wurtzite GaN with 16.7% Dy on the cation sublattice, stress-free, one quasi-random Ga40Dy8N48 cell, lowest unconstrained path found for polarization reversal in 48 formula units by DFT-PBEsol (remark: not checked against measurements) => ferroelectric switching barrier 87.4 meV per formula unit
amorphous InGaZnO4, O atom (bonded to 1 In, 1 Ga and 1 Zn; 2.71 Å from the defect) at interstitial H (charge +1; as a hydroxyl; nearest metals Zn at 2.5 Å, Ga at 2.5 Å, In at 2.6 Å, Zn at 2.6 Å and In at 2.9 Å) by DFT (r2SCAN) (remark: not checked against measurements; a learned potential made the glass; includes a lasting rearrangement of the glass; without the cell's charged background, about 0.2 eV higher per unit of positive charge; with the core hole its sign may differ) => initial-state ΔBE(O 1s) vs. the O mean in the defect-free film -0.04 eV, initial-state O 1s core-level binding energy shift relative to the same atom in the defect-free structure 0.12 eV
an interstitial N2 molecule in amorphous In-Ga-Zn oxide (In:Ga:Zn = 3:1:1), at a site beside a void where it rests at charge 0 as an N2 molecule, with N bonded to no metal, and N bonded to no metal, Fermi level at the conduction band minimum, against N2 gas by hybrid DFT (HSE06) (remark: a learned potential made the glass; not checked against measurements; without dispersion; one site in one model) => formation energy of the defect in the 0 charge state 0.40 eV
(110)-cut slab of alpha-PbO2-type GeO2 (Pbcn) with 3 cationic layers and vacuum on both sides, indexed on a 4.3 × 5.3 × 4.8 Å cell, bare by r²SCAN on r²SCAN+rVV10 geometries (remark: not checked against measurements) => E_surf (mean of both faces) 1.43 J/m², total energy referenced to the bulk rutile structure (space group P42/mnm) 594.2 meV per cation, parent-crystal energy referenced to the bulk P42/mnm rutile phase 108.8 meV per cation, absolute difference in E_vac between the top and bottom surfaces 0.00 eV
aqueous conversion of [Ce(C2H3O2)2(H2O)6]⁺ (capped square antiprismatic, doublet, ligand bound by 3 carboxyl O) to [Ce(C2H3O2)2(H2O)5]⁺ (tricapped trigonal prismatic, doublet, ligand bound by 4 carboxyl O), balanced by liquid water; ligand, in any protonation state: acetate by r²SCAN-D4/SMD//B3LYP-D4 with no outer waters (remark: not checked against measurements; Ce's f orbital was held fixed, which can move it by several kJ/mol) => standard ΔG at 25 °C -1.3 kJ mol⁻¹
cubic diamond (C), B_C, neutral, 1 unpaired electron by DFT (r2SCAN) (remark: rough, as its electronic state depends on the k-points; the force constants are rough; sensitive to a small gap between the defect's levels) => B–C bond-stretching force constant (3 nearest C neighbours) 12.9 eV/Å², B–C stretching force constant for the 4th nearest C atom 8.1 eV/Å²
an interstitial N2 molecule in amorphous In-Ga-Zn oxide (In:Ga:Zn = 3:1:2), charge 0, as an N2 molecule, with N bonded to no metal, and N bonded to no metal by DFT (r2SCAN) (remark: a learned potential made the glass) => internuclear separation of the bonded N–N pair 1.095 Å, ω_max of the defect (harmonic, host fixed) 2373 cm-1, mean QTAIM charge of those N atoms -0.05 e
an adlayer of SiH on Ru(0001), 1.02 nm² cell by r²SCAN+rVV10//rev-vdW-DF2 => E_form per adsorbate (mean, 1.0 nm⁻², reference states SiH4(g), H2(g)) -1.77 eV, E_form per adsorbate (mean, 5.9 nm⁻², reference states SiH4(g), H2(g)) -1.97 eV, E_form per adsorbate (mean, 7.9 nm⁻², reference states SiH4(g), H2(g)) -1.93 eV, E_form per adsorbate (mean, 9.8 nm⁻², reference states SiH4(g), H2(g)) -1.89 eV, E_form per adsorbate (mean, 11.8 nm⁻², reference states SiH4(g), H2(g)) -1.78 eV, E_form per adsorbate (mean, 13.8 nm⁻², reference states SiH4(g), H2(g)) -1.50 eV